When a neutral zinc-on-sulfur antisite (Zn_S) in Zn4SSeTe2 [#8] (32-atom host supercell, chemical potentials taken from the elemental phases) is calculated with PBE, the energy of formation is 3.78 eV.